## bare Ge(100) slab with p(2×2) dimer buckling, surface Ge atom (bonded to 3 Ge, and to N of the adsorbate; 0.5 Å below the adsorbate-free surface's top heavy atom; one of 2 alike) beside the adsorbed product of the step Hf(NMe2)3* → Hf(NMe2)2* + NMe2* (earlier: Hf(NMe2)4 dissociates at its bond to NMe2), adsorption density 0.78 nm⁻²
r2SCAN+rVV10 results
remark: the product may have lower forms
minimum Ge–Ge bond length: 2.45 angstrom
d_max(Ge–Ge): 2.51 angstrom
Ge–N(ads) bond length: 1.88 angstrom